Simulation summary

formula  case  theory  remark  activation barrier relative to the adsorbed state [eV]  TS energy relative to separated reactants [eV]  reverse activation energy from the adsorbed products [eV]  Ea,overall (largest rise from any state to a later one, incl. desorption) [eV]
α-cristobalite SiO2(101) with an F coverage of 4.9 nm⁻²  ligand transfer F* + SnCl4 → Cl* + SnFCl3, which hands Cl to a top Si atom (originally bonded to 3 O and 1 F), 1.63 nm^2 surface supercell  rev-vdW-DF2//r2SCAN+rVV10  r2SCAN+rVV10 missed its lab check on barriers  1.54  1.24  0.75  1.54